First-principles data

Interstitial Ni in HfO2 (space group Pca21) was studied in DD-RSH-CAM, where its transition level above valence band (+4/+3) equals 0.04 eV, its transition level below conduction band (+4/+3) equals 7.15 eV, its transition level above valence band (+3/+2) equals 0.72 eV, its transition level below conduction band (+3/+2) equals 6.47 eV, its transition level above valence band (+2/+1) equals 4.78 eV and its transition level below conduction band (+2/+1) equals 2.41 eV.